Calculated properties

When orthorhombic PtSi (space group Pnma) (+2% uniaxial strain along [001]) is calculated with PBEsol, the computed band gap is 0.00 eV. As measured, unstrained PtSi (B31, Pnma) has a band gap of 0 eV (a metal, no gap).
We ran HSE06@PBE on wurtzite ZnS and found that its computed band gap is 3.47 eV. As measured, ZnS (P63mc) has a band gap of 3.91 eV (2H, 2 K, gap at Gamma).